Calculated properties

Pd (Fm-3m), interstitial S, under 1 bar of S2, if no compound forms | r2SCAN (remark: not checked against measurements; run without spin, though r2SCAN would give the crystal moments) | log10 of the sulfur solubility (atoms per host atom) at 800 °C -3.1
intermetallic Al3Sc (Pm-3m), S in an interstitial position, P_S2 = 1 bar, solid solution only, compounds not considered | r2SCAN+rVV10 on rescaled r2SCAN geometries (remark: not checked against measurements) | log10 of the sulfur solubility (atoms per host atom) at 100 °C -22.3 | log10 of the sulfur solubility (atoms per host atom) at 400 °C -14.2 | log10 of the sulfur solubility (atoms per host atom) at 800 °C -10.3